Computed values

Al3BN2P2 [P-4m2]; PET-OMat-S+D3(BJ) (machine-learned potential); E_f -0.81 eV/atom
LiBa2AgP2 [P-6m2]; r2SCAN; E_f -1.00 eV/atom
φ-AgIn2 [I4/mcm]; LDA; E_f -0.06 eV/atom
HfSn3O8 [C222]; PBEsol; E_f -2.12 eV/atom
Zr2Ti3Al [R-3m]; BEEF-vdW; E_f -0.10 eV/atom
CdLu2SiO6 [R-3]; r2SCAN; E_f -2.96 eV/atom
YScO3 [R3c]; LDA (remark: doubtful: it includes the strain energy of another functional's geometry); E_f -3.95 eV/atom
SiGe5P6 [Cm]; rMS-RPBEl (remark: doubtful: it includes the strain energy of another functional's geometry); E_f -0.01 eV/atom
Fe2BC [Amm2]; WC; E_f 0.03 eV/atom
PdAuIn2 [P4/mmm]; r2SCAN; E_f -0.33 eV/atom
TiAuAl2 [P4/mmm]; SevenNet-0 (machine-learned potential); E_f -0.51 eV/atom
PtAg [P-6m2]; PBEsol; E_f -0.03 eV/atom